When CsPbBiF6 (P312) is calculated with r2SCAN, the formation energy per atom is -2.60 eV per atom.

When BaLa2ZnS5 (I4/mcm) is calculated with PET-MAD-S 1.6 (machine-learned potential), the formation energy per atom is -2.22 eV per atom.